DFT results

BaCaTe$_2$ in R3m, rhombohedral, in the BaSrTe$_2$ lattice / PBEsol / wavenumber of the lowest-lying optical phonon at the Brillouin zone centre (negative if imaginary): 65.98 cm⁻¹ / average electronic part of the relative permittivity: 6.321 / long-wavelength index of refraction (isotropic average): 2.514 / birefringence (n$_e$ − n$_o$): 0.147
Ba2Mn2FeCoP4 in C222, at 6 GPa / PBEsol / wavenumber of the lowest-lying optical phonon at the Brillouin zone centre (negative if imaginary): 108.7 cm⁻¹
K$_2$CdSiSe$_4$ in I$\bar{4}$, tetragonal / r2SCAN / wavenumber of the lowest-lying optical phonon at the Brillouin zone centre (negative if imaginary): 40.37 cm⁻¹ / average electronic part of the relative permittivity: 4.600 / long-wavelength index of refraction (isotropic average): 2.145 / birefringence (n$_e$ − n$_o$): -0.104
NaSnH in P21/m / PBEsol / wavenumber of the lowest-lying optical phonon at the Brillouin zone centre (negative if imaginary): 81.70 cm⁻¹
CoSF in P3m1 / rVV10 / wavenumber of the lowest-lying optical phonon at the Brillouin zone centre (negative if imaginary): 212.8 cm⁻¹
YScGa$_2$N$_4$ in P4/mmm, tetragonal / r2SCAN / wavenumber of the lowest-lying optical phonon at the Brillouin zone centre (negative if imaginary): -218.5 cm⁻¹
Ti$_2$CuAl$_5$ in Cmmm, orthorhombic / EAM (force field) / wavenumber of the lowest-lying optical phonon at the Brillouin zone centre (negative if imaginary): 98.90 cm⁻¹
LiCa$_2$NS in P4/mmm, tetragonal / PBEsol / wavenumber of the lowest-lying optical phonon at the Brillouin zone centre (negative if imaginary): 79.19 cm⁻¹ / threshold energy for strong absorption (10 per micrometer): 2.594 eV / R at 589 nm: 23.69 % / n at 589 nm: 2.889 / extinction coefficient κ (λ = 589 nm): 0.135 / n at 193 nm: 1.895